Relaxed structures from a DFT study of one Ne atom in amorphous InGaZnO4

They can include metastable forms, forms that only their symmetry keeps from distorting, and reference structures, such as a clean host or a free molecule. Many lattices were held, and may come from another functional. Learned potentials proposed many of the starting structures, and made any amorphous part.

A cell of the film with one added Ne (15 Ga, 15 In, 1 Ne, 60 O and 15 Zn atoms), relaxed in r2SCAN+rVV10:
106
Lattice="10.7623 0.0658 0.0979 0.0632 10.8061 0.1781 0.0955 0.1814 10.9394" pbc="T T T"
In 1.668 4.76 0.149
In 10.006 2.034 0.249
O 3.302 2.424 0.332
O 7.663 8.523 0.285
In 6.393 4.755 0.602
O 2.827 10.435 0.567
O 8.572 0.505 0.705
O 6.292 2.717 0.895
O 5.655 0.077 0.999
Ga 3.973 0.849 0.995
O 0.199 6.174 1.027
O 10.76 8.956 1.015
Ga 9.457 5.12 1.44
In 3.776 6.87 1.434
O 10.631 3.609 1.491
O 0.182 0.882 1.876
O 2.886 4.881 1.867
Zn 7.415 7.557 1.917
O 5.814 6.29 2.007
In 1.487 9.959 2.056
O 2.455 8.109 2.447
O 8.003 4.11 2.526
Zn 3.495 3.145 2.59
Ga 6.802 2.702 2.669
O 8.881 6.484 2.7
O 3.531 1.199 2.754
Zn 10.723 7.469 2.756
In 9.139 10.748 2.864
O 7.604 9.154 3.131
Zn 6.158 10.463 3.068
In 0.212 2.461 3.326
O 7.319 1.137 3.49
O 5.269 3.441 3.474
Zn 2.07 5.155 3.776
Zn 5.483 5.524 3.78
O 10.076 9.062 3.88
O 2.027 3.204 4.091
Ga 8.524 5.22 4.09
O 4.735 9.756 4.06
Ga 3.304 0.146 4.239
O 0.923 6.63 4.207
O 1.708 10.124 4.23
O 3.758 6.154 4.293
O 10.004 4.146 4.422
Zn 2.554 7.947 4.382
O 9.938 0.954 4.481
Ga 8.33 8.452 4.764
O 6.901 4.894 5.019
O 6.554 7.775 5.297
Zn 5.609 3.267 5.398
O 8.945 6.728 5.372
Ga 10.797 10.067 5.403
Zn 8.085 1.054 5.454
Ga 5.179 8.93 5.673
O 3.462 0.849 5.917
Ga 0.127 6.483 5.91
Zn 2.577 2.634 5.995
O 3.399 8.532 6.044
O 8.718 9.867 6.019
Zn 10.106 3.631 6.225
Zn 3.611 5.788 6.187
O 0.239 8.266 6.434
O 6.599 2.034 6.458
O 4.116 3.748 6.529
O 1.757 5.55 6.561
In 7.107 6.233 6.659
O 6.078 10.16 6.717
O 9.031 2.18 6.88
O 0.741 10.661 6.975
O 0.957 2.846 7.092
O 10.124 5.319 7.263
O 5.055 6.132 7.431
In 2.731 10.043 7.463
In 5.239 0.893 7.728
In 7.716 9.578 7.914
Ga 7.638 2.892 7.991
Ga 1.159 4.511 7.994
In 10.455 1.326 8.148
O 7.547 4.742 8.101
Ne 2.609 7.089 8.246
Ga 10.831 8.989 8.247
O 7.385 7.558 8.363
In 4.762 4.268 8.549
O 3.352 0.961 8.562
O 4.354 9.2 8.586
O 9.511 10.205 8.905
O 5.958 2.588 8.959
O 2.701 3.994 9.127
In 9.175 5.826 9.101
In 5.318 7.415 9.1
O 1.54 9.236 9.223
O 10.298 7.58 9.409
O 8.755 2.358 9.5
O 6.681 10.75 9.453
O 0.25 4.676 9.625
Ga 2.553 2.139 9.69
O 0.807 1.585 9.774
O 5.109 5.589 10.176
Zn 3.263 9.296 10.2
Zn 7.118 1.606 10.523
O 2.519 7.014 10.699
Ga 0.796 7.757 10.684
Ga 6.26 9.694 10.942
Zn 9.318 9.795 10.867
O 8.379 5.49 10.971
O 4.951 8.39 11.034

A cell of the film with one added Ne (15 Ga, 15 In, 1 Ne, 60 O and 15 Zn atoms), relaxed in r2SCAN+rVV10:
106
Lattice="10.7623 0.0658 0.0979 0.0632 10.8061 0.1781 0.0955 0.1814 10.9394" pbc="T T T"
In 9.902 2.051 0.202
In 1.692 4.529 0.197
O 7.552 8.552 0.535
O 2.785 10.577 0.493
In 6.458 4.735 0.626
O 2.931 2.377 0.737
O 5.939 2.732 0.762
O 0.295 6.033 1.01
In 3.811 6.85 1.053
Ga 3.944 0.849 1.208
O 8.191 1.379 1.247
O 0.159 8.627 1.157
O 10.634 3.581 1.442
Ga 9.482 5.128 1.361
O 5.626 10.793 1.512
O 0.072 0.762 1.796
O 2.985 4.955 1.792
O 5.816 6.359 1.909
In 1.532 9.913 2.022
Zn 7.357 7.572 2.149
O 7.913 4.078 2.325
O 2.772 8.146 2.326
Ga 6.897 2.422 2.363
Zn 3.564 3.146 2.596
O 8.894 6.438 2.696
Zn 10.646 7.512 2.811
In 8.988 10.79 2.87
O 3.691 1.151 2.994
In 0.198 2.452 3.178
O 5.397 3.389 3.321
O 7.486 9.177 3.276
Zn 2.029 5.235 3.525
Zn 5.422 5.395 3.526
Zn 5.933 10.412 3.469
O 7.143 1.087 3.659
O 1.963 3.286 3.938
Ga 8.412 5.081 3.923
O 9.98 9.143 4.032
O 0.934 6.651 4.194
Zn 2.987 7.85 4.166
O 1.659 10.181 4.178
O 9.916 4.13 4.328
O 3.754 5.866 4.257
Ga 3.216 0.134 4.445
O 9.893 1.102 4.404
O 4.54 9.597 4.474
O 6.86 5.071 4.918
Ga 8.22 8.65 4.944
Zn 5.675 3.333 5.221
Ga 10.801 10.346 5.296
Zn 8.087 1.22 5.423
O 8.923 6.919 5.454
O 6.545 8.06 5.739
Zn 2.557 2.783 5.765
Ga 10.736 6.746 5.864
O 3.362 1.063 5.962
O 3.414 7.833 6.011
Zn 10.207 3.74 6.147
Zn 3.91 5.75 6.126
O 8.643 10.086 6.082
Ga 4.94 8.928 6.24
O 6.651 2.204 6.395
O 4.197 3.639 6.515
In 7.201 6.317 6.654
O 9.09 2.327 6.819
O 0.652 8.043 6.769
O 5.842 10.444 6.857
O 0.576 10.671 6.929
O 1.036 2.88 6.997
O 10.656 5.389 7.141
In 4.895 1.373 7.411
O 5.315 6.029 7.535
O 2.631 5.599 7.641
Ga 7.637 2.99 7.896
O 7.971 4.819 7.867
In 2.486 7.626 7.926
In 7.523 9.912 7.891
In 10.437 1.4 8.079
Ga 1.368 4.336 8.105
Ga 0.134 9.214 8.091
O 4.288 8.717 8.215
O 7.509 7.81 8.515
In 4.53 4.371 8.627
O 5.957 2.833 8.828
O 9.393 10.091 8.85
O 3.652 0.879 8.971
In 9.464 5.632 9.025
In 5.568 7.393 9.197
O 1.587 9.036 9.294
O 8.688 2.328 9.429
O 2.705 3.62 9.353
O 10.307 7.509 9.482
O 0.258 4.384 9.615
Zn 3.448 9.835 9.716
O 6.661 10.832 9.664
O 0.7 1.43 9.767
Ga 2.49 1.811 10.017
Zn 8.768 8.46 10.048
O 5.085 5.666 10.299
Zn 6.943 1.767 10.371
O 2.473 6.747 10.364
Ga 0.881 7.69 10.744
O 4.839 8.604 10.815
O 8.418 5.533 10.858
Ga 6.222 9.815 11.129
Ne 9.598 10.555 11.157

A cell of the film with one added Ne (15 Ga, 15 In, 1 Ne, 60 O and 15 Zn atoms), relaxed in r2SCAN+rVV10:
106
Lattice="10.7623 0.0658 0.0979 0.0632 10.8061 0.1781 0.0955 0.1814 10.9394" pbc="T T T"
In 1.685 4.618 0.144
In 9.82 2.203 0.302
In 6.69 4.321 0.344
O 7.677 8.508 0.304
O 3.009 10.787 0.272
O 2.975 2.54 0.601
O 8.531 0.504 0.706
O 0.378 9.253 0.678
O 5.772 2.279 0.865
Ga 4.22 1.052 1.012
O 0.391 6.454 1.118
In 3.815 6.804 1.078
Ga 9.656 5.447 1.279
O 10.571 3.797 1.521
O 5.574 10.527 1.53
O 2.879 4.983 1.821
O 5.779 6.162 1.757
Ne 9.436 8.175 1.845
O 0.07 1.017 1.902
Zn 7.299 7.375 1.879
In 1.724 10.339 1.923
O 7.704 3.63 2.236
O 2.563 8.22 2.274
Zn 3.255 3.053 2.527
Ga 6.471 2.31 2.62
O 3.328 0.981 2.669
O 8.673 6.146 2.694
Zn 0.621 7.664 2.777
In 9.078 10.742 2.9
O 7.595 9.01 3.185
In 0.045 2.545 3.373
O 5.054 3.241 3.407
Zn 5.347 5.28 3.387
Zn 6.045 10.123 3.377
O 7.185 0.926 3.572
Zn 2.112 5.207 3.641
Ga 8.213 4.737 3.735
O 1.892 3.271 3.999
O 10.132 9.093 3.973
O 3.807 6.065 4.147
Zn 3.219 8.049 4.072
O 1.708 10.207 4.184
O 0.917 6.497 4.276
Ga 3.262 0.216 4.355
O 9.843 1.004 4.532
O 4.577 9.656 4.456
O 9.581 3.897 4.58
O 6.722 4.935 4.807
Ga 8.247 8.55 4.891
Ga 0.106 10.149 5.245
Zn 5.525 3.302 5.316
O 8.892 6.892 5.454
Zn 8.098 1.105 5.581
O 6.506 7.986 5.572
O 3.657 1.278 5.732
Zn 2.487 2.805 5.876
Ga 10.676 6.772 5.866
Zn 3.862 5.849 6.044
O 3.464 7.947 5.953
O 8.741 9.911 6.137
Ga 5.059 8.939 6.246
O 6.701 2.249 6.371
O 4.057 3.841 6.435
Zn 9.738 3.87 6.489
In 7.142 6.229 6.506
O 0.585 8.165 6.653
O 6.084 10.394 6.842
O 0.716 10.637 6.934
O 0.908 3.052 6.971
O 10.529 5.534 7.232
O 9.001 2.198 7.321
In 5.02 1.233 7.418
O 5.284 6.032 7.472
O 2.532 5.73 7.569
O 8.047 4.783 7.759
In 2.527 7.755 7.787
In 10.755 1.411 8.015
In 7.692 9.716 8.028
Ga 7.51 3.036 8.121
Ga 1.2 4.548 8.116
O 4.449 8.719 8.187
Ga 10.866 9.263 8.244
O 7.587 7.591 8.351
In 4.4 4.375 8.519
O 3.359 0.96 8.602
O 5.774 2.76 8.797
In 9.268 6.098 9.031
O 9.517 10.395 8.954
In 5.661 7.262 9.196
O 1.747 9.118 9.154
O 2.557 3.707 9.262
O 10.348 7.835 9.49
Zn 3.557 9.927 9.563
O 6.539 10.753 9.607
O 0.157 4.751 9.678
O 0.628 1.648 9.841
Ga 2.488 1.875 9.953
O 8.154 3.012 10.081
O 5.259 5.424 10.193
O 2.537 6.784 10.373
Zn 7.059 1.442 10.524
Ga 1.019 7.909 10.641
O 4.87 8.455 10.787
O 8.428 5.76 10.932
Zn 9.408 9.819 10.853
Ga 6.253 9.651 11.103

A cell of the film with one added Ne (15 Ga, 15 In, 1 Ne, 60 O and 15 Zn atoms), relaxed in r2SCAN+rVV10:
106
Lattice="11.1948 -0.2622 -0.1347 -0.2633 10.8024 -0.077 -0.1299 -0.0784 10.6733" pbc="T T T"
O 1.125 3.981 -0.015
O 5.086 0.611 0.074
O -0.101 10.021 0.081
O 10.198 1.847 0.18
O 7.856 10.207 0.204
O 7.163 2.781 0.338
O 3.903 3.084 0.32
O 9.495 7.612 0.283
O 3.762 6.369 0.354
Ga 0.117 7.414 0.631
Zn 8.395 1.284 0.745
Ga 3.197 8.135 0.656
Zn 6.325 9.04 0.723
Ga 9.459 9.405 0.704
Zn 2.723 4.755 0.832
Ga 5.531 6.128 0.792
Zn 8.288 6.262 0.837
Zn 0.451 1.018 0.988
In 10.514 3.908 1.059
In 3.462 1.12 1.363
O 1.62 8.021 1.555
O 4.625 8.812 1.592
O 6.769 7.309 1.722
O 5.614 4.671 1.846
O 8.597 4.736 1.952
O -0.147 6.138 1.984
Ga 7.184 3.523 2.094
O 9.677 9.94 2.464
O 8.483 1.922 2.593
O 2.963 10.464 2.741
O 2.504 4.771 2.787
O 0.92 1.227 2.853
Ne 7.053 10.278 2.95
O 10.984 3.32 2.992
Zn 10.236 1.307 3.242
O 3.36 2.347 3.216
In 1.541 6.701 3.288
O 6.138 2.754 3.45
Ga 1.563 3.111 3.443
Ga 4.272 9.137 3.404
Zn 1.182 10.235 3.499
In 4.575 4.191 3.604
Zn 9.828 5.378 3.572
Ga 6.927 7.094 3.569
O 8.762 7.185 3.824
Ga 9.756 8.75 3.867
O 3.192 7.76 4.134
O 0.378 8.586 4.128
O 6.184 5.644 4.426
O 5.79 8.271 4.42
O 4.907 10.607 4.422
Ga 3.848 1.037 4.492
In 7.781 2.217 4.62
O 8.858 4.227 4.881
O 0.444 5.89 4.911
O 9.874 1.573 5.179
O 2.309 0.106 5.318
O 1.288 3.087 5.319
O 3.669 4.842 5.384
Zn 10.505 3.388 5.503
O 9.405 9.611 5.456
In 4.307 6.907 5.765
Zn 0.491 7.645 5.939
O 7.593 0.595 5.981
O 4.079 2.016 6.04
In 6.047 9.752 6.001
In 7.399 5.175 6.063
O 6.664 3.171 6.257
In 1.719 4.872 6.415
Ga 2.565 9.735 6.575
Ga 9.529 0.478 6.687
In 2.079 1.771 6.785
O 10.035 7.015 6.766
O 4.196 8.912 6.826
O 2.338 6.771 6.893
Ga 8.998 8.477 6.866
In 4.689 3.786 7.026
O 7.176 8.23 7.036
O 5.434 5.821 7.201
O 1.018 9.041 7.343
Ga 6.975 1.762 7.493
O -0.143 4.308 7.488
O 0.264 1.279 7.869
O 8.784 1.859 7.932
O 2.713 3.541 7.927
O 8.03 5.501 7.969
O 6.261 0.131 8.11
O 2.967 0.222 8.063
O 9.18 9.919 8.052
In 10.09 5.675 8.348
Zn 6.449 6.915 8.487
Zn 1.877 7.53 8.554
O 5.892 2.946 8.674
In 10.488 2.59 8.9
Zn 7.405 9.784 8.869
In 4.349 10.013 8.978
In 0.776 10.414 8.988
Zn 7.483 4.154 9.407
O 5.867 8.563 9.513
O 0.427 6.837 9.598
Zn 2.288 2.817 9.658
O 2.702 8.871 9.723
O 9.448 4.282 9.855
O 6.663 5.791 10.165
Ga 5.356 2.307 10.327
O 1.884 1.066 10.486

A cell of the film with one added Ne (15 Ga, 15 In, 1 Ne, 60 O and 15 Zn atoms), relaxed in r2SCAN+rVV10:
106
Lattice="11.1948 -0.2622 -0.1347 -0.2633 10.8024 -0.077 -0.1299 -0.0784 10.6733" pbc="T T T"
O 1.144 3.952 0.03
O -0.105 10.041 0.001
O 5.09 0.588 0.064
O 10.183 1.843 0.176
O 3.93 3.092 0.315
O 3.763 6.364 0.335
O 9.516 7.624 0.312
O 7.859 10.226 0.265
O 7.148 2.788 0.363
Ga 0.133 7.407 0.634
Ga 3.186 8.12 0.649
Ga 9.489 9.424 0.697
Zn 8.393 1.304 0.788
Zn 2.731 4.758 0.834
Ga 5.532 6.131 0.787
Zn 8.291 6.274 0.832
Zn 6.326 9.044 0.771
Zn 0.464 1.024 0.914
In 10.514 3.907 1.05
In 3.474 1.145 1.354
O 1.621 8.055 1.576
O 4.586 8.822 1.581
O 6.773 7.308 1.691
O 5.618 4.723 1.903
O 8.61 4.747 1.942
O -0.115 6.125 1.977
Ga 7.178 3.559 2.102
O 9.674 9.971 2.464
Ne 6.313 0.288 2.636
O 8.472 1.946 2.62
O 0.939 1.227 2.781
O 2.499 4.79 2.791
O 3.079 10.546 2.826
O 10.966 3.306 2.989
Zn 10.24 1.293 3.231
O 3.354 2.377 3.19
In 1.563 6.713 3.302
Ga 1.552 3.126 3.424
Ga 4.293 9.113 3.437
O 6.146 2.853 3.504
Zn 1.173 10.268 3.482
In 4.546 4.234 3.624
Zn 9.832 5.408 3.566
Ga 6.942 7.258 3.555
O 8.785 7.197 3.792
Ga 9.778 8.758 3.848
O 6.098 8.803 4.039
O 3.325 7.662 4.145
O 0.408 8.592 4.09
Ga 3.694 1.026 4.486
O 6.049 5.968 4.543
In 7.794 2.27 4.637
O 8.818 4.291 4.886
O 0.439 5.918 4.907
O 4.318 10.301 5.014
O 9.849 1.568 5.175
O 2.103 0.188 5.319
O 1.247 3.081 5.296
O 3.649 4.798 5.413
O 9.412 9.585 5.449
Zn 10.467 3.4 5.473
O 7.517 0.581 5.911
In 4.246 6.811 5.911
Zn 0.544 7.696 5.944
O 4.026 2.043 5.981
In 6.077 9.658 6.032
In 7.34 5.257 6.069
O 6.671 3.199 6.268
In 1.674 4.827 6.409
Ga 2.808 9.812 6.421
Ga 9.476 0.424 6.642
In 2.025 1.759 6.791
O 10.124 7.046 6.819
O 7.162 7.979 6.805
Ga 8.958 8.407 6.823
O 2.308 6.679 6.929
In 4.669 3.724 7.047
O 4.261 8.71 7.009
O 1.221 9.067 7.246
O 5.411 5.722 7.305
Ga 6.951 1.729 7.453
O -0.176 4.262 7.478
O 0.265 1.224 7.916
O 8.76 1.789 7.898
O 2.685 3.506 7.927
O 3.096 0.232 7.991
O 8.055 5.506 7.969
O 9.059 9.86 7.989
O 6.283 0.081 8.091
In 10.116 5.655 8.35
Zn 6.462 6.895 8.499
Zn 1.886 7.559 8.524
O 5.909 2.89 8.668
In 10.446 2.535 8.875
In 0.924 10.369 8.945
Zn 7.423 9.853 8.966
In 4.38 9.956 8.978
Zn 7.482 4.144 9.38
O 5.958 8.553 9.525
O 0.456 6.834 9.604
Zn 2.286 2.817 9.663
O 2.689 8.888 9.733
O 9.455 4.249 9.835
O 6.668 5.755 10.173
Ga 5.366 2.278 10.319
O 1.934 1.043 10.462

A cell of the film with one added Ne (15 Ga, 15 In, 1 Ne, 60 O and 15 Zn atoms), relaxed in r2SCAN+rVV10:
106
Lattice="11.1948 -0.2622 -0.1347 -0.2633 10.8024 -0.077 -0.1299 -0.0784 10.6733" pbc="T T T"
O 1.128 3.99 -0.037
O 5.077 0.637 0.062
O -0.119 10.023 0.092
O 10.199 1.852 0.179
O 7.851 10.211 0.186
O 7.166 2.785 0.331
O 3.888 3.104 0.308
O 9.485 7.61 0.291
Ga 0.114 7.436 0.632
Zn 8.389 1.282 0.734
O 3.732 6.403 0.66
Ga 3.184 8.182 0.706
Zn 6.344 9.057 0.727
Ga 9.44 9.404 0.713
Ga 5.531 6.135 0.846
Zn 8.278 6.25 0.83
Zn 2.701 4.738 0.872
Zn 0.444 1.02 0.997
In 10.518 3.914 1.051
In 3.461 1.122 1.356
O 1.583 8.099 1.576
O 4.643 8.897 1.572
O 6.776 7.32 1.732
O 5.631 4.639 1.84
O 8.602 4.731 1.952
O -0.121 6.134 1.965
Ga 7.194 3.505 2.103
O 9.575 9.937 2.481
O 8.453 1.889 2.593
O 2.482 4.75 2.821
O 2.985 10.481 2.76
O 0.903 1.192 2.865
O 10.973 3.291 2.975
Zn 10.214 1.284 3.239
O 3.351 2.34 3.203
In 1.555 6.71 3.273
Ga 1.55 3.09 3.448
Ga 4.328 9.155 3.393
O 6.132 2.754 3.463
Zn 1.202 10.213 3.499
In 4.568 4.187 3.591
Zn 9.84 5.365 3.574
Ga 6.95 7.094 3.574
O 8.779 7.169 3.841
Ga 9.748 8.751 3.875
O 3.23 7.762 4.093
O 0.372 8.583 4.125
O 6.176 5.648 4.408
O 5.827 8.288 4.412
O 4.997 10.642 4.363
Ga 3.876 1.016 4.46
In 7.764 2.179 4.62
O 8.853 4.212 4.872
O 0.441 5.88 4.883
O 9.868 1.565 5.176
O 2.339 0.082 5.312
O 1.276 3.075 5.317
O 3.666 4.838 5.383
Zn 10.493 3.375 5.509
O 9.425 9.613 5.468
In 4.316 6.905 5.735
Zn 0.491 7.635 5.922
O 7.612 0.586 6.008
O 4.09 1.993 6.012
In 6.057 9.758 5.994
In 7.402 5.163 6.053
O 6.674 3.156 6.26
In 1.712 4.869 6.395
Ga 2.567 9.723 6.588
Ga 9.543 0.48 6.696
In 2.089 1.749 6.76
O 10.044 7.011 6.767
O 4.204 8.906 6.8
O 2.302 6.793 6.851
Ga 9.02 8.481 6.877
In 4.698 3.763 6.99
O 5.479 5.821 7.141
O 7.195 8.259 7.059
O 0.998 9.059 7.343
Ga 6.983 1.761 7.51
O -0.144 4.315 7.484
O 0.261 1.288 7.855
O 8.79 1.859 7.945
O 2.708 3.5 7.889
O 8.028 5.507 7.97
O 6.257 0.132 8.115
O 2.962 0.21 8.071
O 9.208 9.921 8.068
In 10.087 5.677 8.351
Zn 6.456 6.916 8.474
Zn 1.831 7.563 8.527
O 5.884 2.96 8.67
Zn 7.406 9.77 8.85
In 10.493 2.6 8.901
Ne 3.659 5.657 8.972
In 4.35 10.012 8.992
In 0.738 10.431 8.983
Zn 7.473 4.167 9.412
O 5.865 8.556 9.515
Zn 2.287 2.814 9.64
O 0.423 6.844 9.602
O 2.724 8.834 9.725
O 9.442 4.29 9.857
O 6.619 5.797 10.169
Ga 5.351 2.332 10.328
O 1.872 1.066 10.486

A cell of the film with one added Ne (15 Ga, 15 In, 1 Ne, 60 O and 15 Zn atoms), relaxed in r2SCAN+rVV10:
106
Lattice="11.1948 -0.2622 -0.1347 -0.2633 10.8024 -0.077 -0.1299 -0.0784 10.6733" pbc="T T T"
O 9.462 7.371 -0.116
O 1.9 0.891 0.029
O 1.139 3.945 0.045
O -0.103 9.614 -0.004
O 5.125 0.509 0.084
O 7.862 10.151 0.104
O 10.224 1.723 0.305
O 7.178 2.694 0.356
O 4.002 2.958 0.531
Ga 0.172 7.506 0.489
Ga 9.366 9.15 0.509
O 3.76 6.308 0.617
Ga 3.241 8.092 0.671
Zn 6.317 9.094 0.711
Zn 8.403 1.181 0.812
Zn 8.323 6.164 0.827
Zn 2.845 4.467 0.899
Ga 5.575 6.166 0.855
Zn 0.365 0.72 1.133
In 10.55 3.946 1.069
In 3.448 1.067 1.354
O 1.639 8.057 1.51
O 4.656 8.829 1.586
O 11.006 5.98 1.741
O 6.872 7.343 1.702
O 5.704 4.692 1.877
O 8.622 4.674 1.997
Ga 7.188 3.468 2.093
O 9.588 9.673 2.257
O 8.439 1.824 2.657
O 2.453 4.723 2.82
O 2.95 10.457 2.786
O 0.803 1.163 2.982
O 10.992 3.356 2.99
In 1.534 6.726 3.177
Zn 10.216 1.472 3.313
O 3.312 2.322 3.293
Ga 4.283 9.181 3.389
O 6.13 2.751 3.471
Ga 1.535 3.044 3.486
In 4.563 4.17 3.531
Zn 9.84 5.311 3.614
Ga 6.969 7.117 3.554
Zn 1.205 10.248 3.611
Ga 9.762 8.701 3.792
O 8.789 7.119 3.898
O 3.229 7.736 4.052
O 0.39 8.59 4.135
O 6.196 5.69 4.417
O 5.83 8.329 4.358
O 5.192 -0.14 4.495
Ga 3.839 1.064 4.578
In 7.745 2.204 4.658
O 0.414 5.937 4.816
O 8.901 4.19 4.973
O 9.858 1.591 5.253
O 3.742 4.852 5.306
O 2.306 0.168 5.395
O 1.225 3.043 5.37
O 9.392 9.587 5.381
In 4.352 6.933 5.682
Zn 10.461 3.345 5.783
Zn 0.487 7.666 5.924
O 7.588 0.585 5.997
In 7.395 5.189 6.043
In 6.047 9.747 5.977
In 1.773 4.925 6.1
O 4.055 2.035 6.152
O 6.66 3.172 6.285
Ga 2.567 9.776 6.609
Ga 9.488 0.437 6.679
O 2.317 6.795 6.771
O 10.071 7.003 6.835
Ga 9.005 8.453 6.797
O 4.188 8.912 6.787
In 2.096 1.86 6.974
In 4.702 3.832 7.01
O 7.184 8.207 7.008
O 5.444 5.857 7.147
O 1.023 9.057 7.371
Ga 6.943 1.747 7.521
O -0.096 4.33 7.683
O 2.649 3.821 7.804
O 0.277 1.266 7.942
O 8.76 1.827 7.952
O 7.974 5.444 7.983
O 9.169 9.891 8
O 6.245 0.093 8.083
O 2.992 0.221 8.123
Zn 1.912 7.556 8.45
In 9.966 5.71 8.45
Zn 6.457 6.877 8.497
O 5.861 2.903 8.698
Zn 7.38 9.72 8.788
In 10.431 2.417 9.031
In 4.364 9.971 8.988
Zn 1.46 4.633 9.072
In 0.843 10.418 9.057
Ne 4.276 4.994 9.316
Zn 7.439 4.085 9.445
O 0.626 6.554 9.55
O 5.868 8.502 9.504
O 2.773 8.747 9.693
O 9.425 4.182 9.878
O 6.653 5.746 10.189
Ga 5.343 2.222 10.354

A cell of the film with one added Ne (15 Ga, 15 In, 1 Ne, 60 O and 15 Zn atoms), relaxed in r2SCAN+rVV10:
106
Lattice="11.1948 -0.2622 -0.1347 -0.2633 10.8024 -0.077 -0.1299 -0.0784 10.6733" pbc="T T T"
O 1.183 3.951 0.01
O -0.086 9.554 -0.046
O 5.133 0.526 0.102
O 7.88 10.188 0.094
O 1.919 0.813 0.153
O 10.26 1.741 0.325
O 3.81 6.228 0.344
O 7.24 2.728 0.409
Ga 9.367 9.142 0.449
Ga 0.188 7.538 0.452
Ga 3.276 8.018 0.578
Zn 6.336 9.117 0.702
Ga 5.594 6.191 0.805
Zn 8.349 6.165 0.812
Zn 8.454 1.199 0.866
O 4.19 2.994 0.854
Zn 2.884 4.456 0.862
In 10.599 3.971 1.067
Zn 0.345 0.692 1.197
In 3.487 1.06 1.44
O 1.704 7.986 1.449
O 4.671 8.726 1.538
O 6.931 7.38 1.646
O 11.008 6.018 1.709
O 8.668 4.697 2.005
O 5.802 4.859 1.992
Ga 7.218 3.53 2.128
O 9.663 9.695 2.184
O 8.449 1.838 2.708
O 2.929 10.367 2.731
O 2.463 4.725 2.789
O 0.801 1.192 3.034
O 11.008 3.388 2.995
In 1.541 6.749 3.159
Ga 4.287 9.183 3.34
Zn 10.224 1.524 3.365
O 3.309 2.309 3.387
O 6.145 2.818 3.49
Ga 1.538 3.047 3.505
In 4.54 4.184 3.494
Ga 6.98 7.157 3.505
Zn 9.839 5.347 3.61
Zn 1.236 10.285 3.639
Ga 9.774 8.738 3.744
O 8.804 7.157 3.849
O 3.275 7.71 4.008
O 0.401 8.621 4.114
O 5.883 8.442 4.24
O 5.176 -0.092 4.463
O 6.175 5.829 4.504
Ga 3.882 1.13 4.701
In 7.743 2.267 4.692
O 0.404 5.963 4.785
O 8.882 4.231 4.978
O 9.864 1.646 5.306
O 3.771 4.856 5.296
O 9.362 9.624 5.327
O 2.329 0.21 5.411
O 1.22 3.082 5.386
In 4.387 6.942 5.654
Zn 10.45 3.413 5.815
Zn 0.464 7.701 5.903
In 6.048 9.771 5.927
O 7.563 0.633 5.998
In 1.793 4.984 6.053
In 7.388 5.244 6.062
O 4.064 2.077 6.279
O 6.642 3.223 6.335
Ga 2.561 9.767 6.599
Ga 9.43 0.461 6.672
O 2.306 6.879 6.681
Ga 8.978 8.471 6.737
O 4.204 8.93 6.73
O 10.043 7.019 6.796
O 7.162 8.203 6.941
In 2.07 1.903 6.977
In 4.689 3.911 7.099
O 5.388 5.902 7.221
O 0.996 9.091 7.357
Ga 6.916 1.789 7.551
O -0.119 4.369 7.697
O 2.637 3.996 7.776
O 0.335 1.307 8.026
O 8.74 1.836 7.989
O 7.97 5.467 7.99
O 9.143 9.904 7.954
O 6.239 0.122 8.074
O 2.997 0.199 8.105
Zn 1.925 7.577 8.389
In 9.952 5.763 8.451
Zn 6.447 6.906 8.512
O 5.841 2.933 8.779
Zn 7.38 9.763 8.775
In 10.437 2.452 9.042
In 4.375 10.003 8.982
Zn 1.461 4.761 9.069
In 0.901 10.428 9.093
Ne 3.087 2.299 9.383
Zn 7.464 4.091 9.444
O 0.633 6.596 9.507
O 5.893 8.543 9.486
O 2.79 8.751 9.643
O 9.444 4.214 9.891
O 6.667 5.736 10.168
Ga 5.408 2.24 10.465
O 9.328 7.284 10.492
